{"formula": "pristine monoclinic HfO2(-111)", "case": "etch step *Hf + *OH + HF(g) → *Hf-F + H2O(g) (HF turning OH into H2O; once the site has reacted with 1 HF), 1.31 nm² cell", "xc": "r²SCAN+rVV10", "remark": "not checked against measurements; a higher saddle may lie on the way; no saddle was found; the barrier from the intact adsorbed state is unknown", "effective activation energy Ea,eff (largest uphill climb from any state to a later one, desorption included) [eV]": 0.85}